{"formula": "orthorhombic yttrium fluoride", "case": "v_F^{×} (on the site with bonds of Y 2.29, Y 2.30, Y 2.50 Å), q = 0, unpaired electrons: 1", "xc": "HSE06", "remark": "not checked against measurements", "formation energy (against half a free F2 molecule) [eV]": 6.73}
{"formula": "calcium oxide", "case": "Schottky defect", "xc": "r²SCAN", "remark": "not checked against measurements", "formation energy (far apart and fully charged) [eV]": 5.89}
{"formula": "fluorite-type calcium fluoride", "case": "fluorine vacancy–interstitial pair", "xc": "r²SCAN", "formation energy (far apart and fully charged) [eV]": 2.50}
{"formula": "CsI", "case": "Schottky pair, CsCl-type", "xc": "RPA+ on r2SCAN's orbitals", "remark": "not checked against measurements", "formation energy (far apart and fully charged) [eV]": 1.44}
{"formula": "ordered crystalline IGZO", "case": "v_O^{×} (on the site with bonds of Ga 1.89, Ga 1.89, Zn 2.00, Zn 2.34 Å), q = 0", "xc": "RPA+ on r2SCAN's orbitals", "remark": "this method missed its lab check", "formation energy (against half a free O2 molecule) [eV]": 4.87}
{"formula": "BaF2", "case": "Frenkel pair of F, fluorite-type", "xc": "HSE06", "formation energy (far apart and fully charged) [eV]": 1.85}
{"formula": "hexagonal lanthanum oxide", "case": "v_O^{×} (on the site with bonds of La 2.37, La 2.37, La 2.37, La 2.45 Å), q = 0", "xc": "CCSD(T) embedded in RPA+", "remark": "this method missed its lab check", "formation energy (against half a free O2 molecule) [eV]": 7.11}
{"formula": "sodium chloride", "case": "v_Cl^{×}, q = 0, unpaired electrons: 1", "xc": "CCSD(T) embedded in RPA+", "remark": "In sodium's salts so few virtual orbitals probably leave it 0.1 to 0.3 eV too low; this method missed its lab check", "formation energy (against half a free Cl2 molecule) [eV]": 5.01}
{"formula": "fluorite-type strontium chloride", "case": "chlorine vacancy–interstitial pair", "xc": "RPA+ on r2SCAN's orbitals", "formation energy (far apart and fully charged) [eV]": 2.11}
{"formula": "rock salt barium sulfide", "case": "Schottky defect", "xc": "RPA+ on r2SCAN's orbitals", "remark": "not checked against measurements", "formation energy (far apart and fully charged) [eV]": 5.15}
{"formula": "orthorhombic disilicon dinitride oxide", "case": "v_O^{×}, q = 0", "xc": "RPA+ on HSE06's orbitals", "remark": "this method missed its lab check", "formation energy (against half a free O2 molecule) [eV]": 5.84}
{"formula": "KCl", "case": "Schottky pair, rock-salt", "xc": "HSE06", "formation energy (far apart and fully charged) [eV]": 2.13}